First-principles data

[rev-vdW-DF2] *CH2C(O)CHC(CH)O + *O → *CH2C(O)CHC(C)O + *OH on Ru(0001) (remark: not checked against measurements): reaction energy E_rxn, non-interacting separate adsorbates = 0.53 eV
[transition-state theory on optB88-vdW//r²SCAN+rVV10] model SiOCH: methylated a-SiO2, 2.8 Si-CH3 nm⁻², 1.4 OH nm⁻², reaction O-H* + SiMe2(NMe2)2 → O-SiMe2(NMe2)* + HNMe2 (SiMe2(NMe2)2 = bis(dimethylamino)dimethylsilane), in-plane cell area 1.45 nm², pressure of the gas 10 Pa (remark: not checked against measurements; one patch of a glass that a learned potential made; the slab may have a lower form): lg(k_des/s⁻¹) for gaseous product desorption, T = 250 °C = 12.1
[RPBE//r²SCAN+rVV10] F-covered Al(111) at a coverage of 3.6 F atoms/nm², starting from the clean surface, 0.83 nm² surface cell (remark: a rebuilt layer, which a real surface needn't reach; r2SCAN+rVV10 missed its lab check on level shifts): Φ = 4.76 eV, change in surface work function compared with the surface before modification = 0.74 eV
[r²SCAN+rVV10] a-InGaZnO4 with a surface OH coverage of 6.9 per nm², reaction O-[C3H9Si]* + HfCl4 → O-HfCl3* + [C3H9Si]Cl at a full inhibitor layer of (dimethylamino)trimethylsilane (bound by SiMe3(NMe2) + H* → SiC3H9* + C2H7N; 3.4 per nm²), less one molecule per cell,, 1.16 nm² supercell (remark: one patch of a glass that a learned potential made; the slab has a lower form): Si–Cl distance of the forming or breaking bond in the activated complex = 2.47 Å, Hf–O distance of the forming or breaking bond in the activated complex = 2.11 Å, Si–O distance of the forming or breaking bond in the activated complex = 2.38 Å, Hf–Cl distance of the forming or breaking bond in the activated complex = 2.59 Å
[r²SCAN on PBEsol geometries] cubic Mo (space group Im-3m, cubic), Zn on Mo's site at the ⟨100⟩ edge dislocation, b = ⟨100⟩, line direction ⟨011⟩, slip plane (011), defect spacing of 8.9 Å along the line (remark: this method missed its lab check in other metals): dislocation binding energy Eb (Eb > 0 means attraction) = 1.28 eV
[transition-state theory on HSE06-D3(BJ)//r²SCAN+rVV10] amorphous HfO2 with 6.7 OH per nm², reaction OH* + PhSH → SPh* + H2O (PhSH = benzenethiol), 1.19 nm² cell, gas at 10 Pa (remark: r2SCAN+rVV10 missed its lab check on sticking probabilities; an approximate top, which may be no true saddle; one patch of a glass that a learned potential made; the product can fall back, so it assumes a further step that takes 1 s; with estimated vibrations): log10 of the net rate per site in s⁻¹ at 150 °C, for this reaction in the absence of competing ones = -1.1, log10 of the net rate per site in s⁻¹ at 250 °C, for this reaction in the absence of competing ones = -2.3, log10 of the net rate per site in s⁻¹ at 350 °C, for this reaction in the absence of competing ones = -1.6, log10 of the net rate per site in s⁻¹ at 450 °C, for this reaction in the absence of competing ones = -1.0
[RPBE//rev-vdW-DF2] COOH* → CO2* + H* on the Si-terminated (10-11) surface of hexagonal MoSi2 (remark: the surface itself rearranges): activation energy (Ea) relative to the adsorbed reactant state = 0.88 eV
[DFT-PBEsol] isolated Ni atom on H–Si(111) with one H bonded to every outermost Si atom (remark: the same calculation in r2SCAN+rVV10 missed its lab check on barriers; the adatom is metastable, as it's lower once it enters or rearranges the surface; it lies within the top layers, so is no ordinary adatom): Ea for hopping along the fast-diffusion direction = 0.081 eV